Computed values

tetragonal Al3In (100) [I4/mmm, #139], film thickness 4.2 Å
functional: r2SCAN meta-GGA
E_vac − EF: 4.4 eV

insizwaite (platinum dibismuthide), (001) face, film thickness 10.1 Å
functional: DFT (PBEsol)
E_vac − EF: 4.1 eV

1T-titanium diselenide, 2D sheet, 4 ML
functional: DFT-LDA
E_vac − EF: 5.5 eV

Ga3Te2Se, Sb replacing Te (Sb_{Te}) (site 4 of 4) in a sheet, 8.33% Sb-doped
functional: DFT (PBEsol)
E_vac − EF: 5.0 eV

HfZr, slab cut parallel to the (11-20) plane, with a thickness of about 10 Å
functional: AM05
E_vac − EF: 2.6 eV

hexagonal LaNiZn (10-10) [P-62m, #189], film thickness 18.9 Å
functional: DFT (PBE)
E_vac − EF: 2.8 eV

WMoSi4, (100) film, about 8 Å thick ({001} on the underlying tetragonal axes)
functional: DFT-LDA
E_vac − EF: 4.6 eV

cadmium oxide, slab cut parallel to the (110) plane, with a thickness of about 8 Å
functional: DFT (PBEsol)
E_vac − EF: 4.9 eV